Formula & Symmetry & Functional & HSE06 band gap change under 1% in-plane tensile strain [meV] \\
\hline
AsTeSe$_2$ & No. 1 & HSE06, on optB86b-vdW's cells & -19 \\